Calculated properties

According to harmonic transition-state theory on RPBE//rev-vdW-DF2, Mo(OH)F4(ads) → MoOF4(ads) + H(ads) on the Mo(110) surface has a log10 of the forward rate constant in s⁻¹ (200 °C) of 7.2, a log10 of the forward rate constant in s⁻¹ (300 °C) of 8.4, a log10 of the forward rate constant in s⁻¹ (400 °C) of 9.2 and a log10 of the backward rate constant in s⁻¹ (300 °C, per site at unit coverages) of 1.5.

At the harmonic transition-state theory on RPBE//rev-vdW-DF2 level, the reaction Ru(acac)3* + O* → Ru(CH3C(O)CHC(CH2)O)(acac)2* + OH* on Ru(10-11) (acac: acetylacetonate) (remark: close to its periodic image, so may depend on the cell's size; the barrier may be too low, as DFT didn't follow the whole path) shows a log10 of the forward rate constant in s⁻¹ (200 °C, per site at unit coverages) of 4.0, a log10 of the forward rate constant in s⁻¹ (300 °C, per site at unit coverages) of 5.5, a log10 of the forward rate constant in s⁻¹ (400 °C, per site at unit coverages) of 6.6 and a log10 of the backward rate constant in s⁻¹ (300 °C, per site at unit coverages) of 5.4.